{"formula": "InAl₃PAsSb₂", "sg": "Amm2", "xc": "r²SCAN+rVV10", "remark": "doubtful: it includes the strain energy of another functional's geometry", "energy of mixing ΔE_mix (reference states: Al₄PAsSb₂ and In₄PAsSb₂, both in space group Amm2) [meV/atom]": 18.87}